rhombohedral barium titanium oxide (space group R3m, no. 160), Cr interstitial (Cr_i) by HSE06 -> Cr–O nearest-neighbour bond length for charge 0 1.95 angstrom